{"compound": "TaCrAlC", "space_group": "P63mc", "system": "(10-10)-oriented surface, film 7.7 angstroms in thickness", "method": "HSE06", "computed VBM–CBM gap [eV]": 0.00}
{"compound": "WMoS3Se", "space_group": "C2/m", "system": "two-dimensional crystal, 2-layer", "method": "HSEsol", "computed VBM–CBM gap [eV]": 1.75}
{"compound": "RhAsS", "space_group": "Pmn21", "method": "HISS", "computed VBM–CBM gap [eV]": 1.30, "experiment": "RhAsS (phase not stated): band gap = 1.2 eV"}
{"compound": "ZrPt8", "space_group": "I4/mmm", "system": "(110)-oriented surface, film 11.9 angstroms in thickness", "method": "PBEsol", "computed VBM–CBM gap [eV]": 0.00}
{"compound": "NbW", "space_group": "Cmmm", "method": "r2SCAN", "computed VBM–CBM gap [eV]": 0.00}
{"compound": "La4In3", "space_group": "R-3", "system": "(11-20)-oriented surface, film 14.6 angstroms in thickness", "method": "HSE06", "computed VBM–CBM gap [eV]": 0.00}
{"compound": "CuSi2P3", "space_group": "Cm", "method": "r2SCAN+D4", "computed VBM–CBM gap [eV]": 0.00}
{"compound": "PtCu6", "space_group": "R-3", "system": "(11-20) surface, 10.2 Å film", "method": "PBEsol", "computed VBM–CBM gap [eV]": 0.00}
{"compound": "Ga4GeSb2Te", "space_group": "I-42m", "system": "(100)-oriented surface, film 6.0 angstroms in thickness", "method": "PBEsol", "computed VBM–CBM gap [eV]": 0.16}
{"compound": "Y2NbVSe8", "space_group": "I-4", "method": "revTPSS", "computed VBM–CBM gap [eV]": 0.31}
{"compound": "Pb2CdSnSe4", "space_group": "R3m", "system": "(11-20)-oriented surface, film 8.4 angstroms in thickness", "method": "HSE06", "computed VBM–CBM gap [eV]": 1.63}
{"compound": "ZrF4", "space_group": "Ccce", "method": "EV93", "computed VBM–CBM gap [eV]": 5.78}
{"compound": "AgCu", "space_group": "P4/nmm", "system": "(001)-oriented surface, film 14.0 angstroms in thickness", "method": "r2SCAN", "computed VBM–CBM gap [eV]": 0.00}
{"compound": "Sc3Pd2Al3Ga", "space_group": "P-6", "method": "HSE06", "computed VBM–CBM gap [eV]": 0.00}
{"compound": "strontium selenite", "space_group": "P21/m", "method": "r2SCAN", "computed VBM–CBM gap [eV]": 4.16}
{"compound": "LaRhPdIn2", "space_group": "P4/nmm", "method": "HSE06", "computed VBM–CBM gap [eV]": 0.00}